Calculated properties

With DFT-PBEsol, we obtain for Ba3Ru2O7 (I4/mmm) (remark: doubtful) a formation energy per atom of -2.03 eV per atom.